Simulation summary

wurtzite Ga0.75Sc0.25N with Gd on 8.33% of the cation sites, stress-free, one quasi-random Ga32Sc12Gd4N48 cell, uniform polarization reversal through the layered hexagonal structure by DFT (r2SCAN) (remark: not checked against measurements) => polarization switching barrier 239.7 meV per formula unit, energy offset of the reversed-polarization state from the starting state, without dopant migration 8.8 meV per formula unit